Calculated properties

Task: estimate the CCSD(T)//ωB97X-D3(BJ) result for the gas-phase ion-pair formation e⁻ + TaMe4 → TaMe3⁺ + CH3⁻ + e⁻ (remark: not checked against measurements; a structure keeps a stray imaginary mode).
Answer: reaction threshold energy from thermochemistry at 0 K 9.21 eV

Q: What does r2SCAN-D4//ωB97X-D3(BJ) give for the gas-phase dissociative ionization e⁻ + Hf(OMe)4 → Hf(OMe)3 + OCH3⁺ (rearranged) + 2 e⁻ (remark: not checked against measurements)?
A: The reaction threshold energy from thermochemistry at 0 K is 12.29 eV.

Q: What does r2SCAN-D4//ωB97X-D3(BJ) give for the gas-phase dissociative ionization e⁻ + MoCl2(NCMe) → MoCl2 + MeCN⁺ + 2 e⁻ (NCMe: acetonitrile) (remark: not checked against measurements)?
A: The reaction threshold energy from thermochemistry at 0 K is 13.59 eV.

Task: estimate the ωB97M-V//ωB97X-D3(BJ) result for the gas-phase ion-pair formation e⁻ + Nb(OMe)2 → Nb(OMe)⁺ + OCH3⁻ + e⁻ (remark: not checked against measurements).
Answer: reaction threshold energy from thermochemistry at 0 K 9.73 eV

Task: estimate the PBE0-D3(BJ)//ωB97X-D3(BJ) result for the process MoHF4(g) + e⁻ → MoF4(g) + H⁺(g) + 2e⁻ (remark: not checked against measurements).
Answer: reaction threshold energy from thermochemistry at 0 K 15.30 eV

Task: estimate the PBE0-D3(BJ)//ωB97X-D3(BJ) result for the gas-phase dissociative electron attachment e⁻ + RuCp → Ru⁻ + Cp (remark: not checked against measurements; an atom's spin-orbit lowering may be too small).
Answer: reaction threshold energy from thermochemistry at 0 K 2.31 eV

Task: estimate the CCSD(T)//ωB97X-D3(BJ) result for the gas-phase dissociative ionization e⁻ + SiMe(SH) → SiMe⁺ + SH + 2 e⁻ (remark: not checked against measurements).
Answer: reaction threshold energy from thermochemistry at 0 K 10.78 eV

Q: What does CCSD(T)//ωB97X-D3(BJ) give for the gas-phase dissociative electron attachment e⁻ + (CH2SiH3)2 → SiH3CH2CH2 + SiH3⁻ (parent molecule: 1,4-disilabutane) (remark: not checked against measurements)?
A: The reaction threshold energy from thermochemistry at 0 K is 2.13 eV.

Q: What does r2SCAN-D4//ωB97X-D3(BJ) give for the gas-phase dissociative electron attachment e⁻ + AlH(NMe2) → AlH + NMe2⁻ (remark: not checked against measurements)?
A: The reaction threshold energy from thermochemistry at 0 K is 2.22 eV.

Task: estimate the PBE0-D3(BJ)//ωB97X-D3(BJ) result for dissociative electron attachment to gas-phase Ru(C6H6)2 producing Ru(C6H6)⁻ and C6H6 (remark: not checked against measurements).
Answer: reaction threshold energy from thermochemistry at 0 K 1.45 eV

Q: What does r2SCAN-D4//ωB97X-D3(BJ) give for the gas-phase dissociative ionization e⁻ + SnHMe3 → SnHMe2⁺ + CH3 + 2 e⁻ (remark: not checked against measurements)?
A: The reaction threshold energy from thermochemistry at 0 K is 9.45 eV.

Task: estimate the PBE0-D3(BJ)//ωB97X-D3(BJ) result for the process VOCl(g) + e⁻ → VCl(g) + O⁺(g) + 2e⁻ (remark: not checked against measurements).
Answer: reaction threshold energy from thermochemistry at 0 K 20.04 eV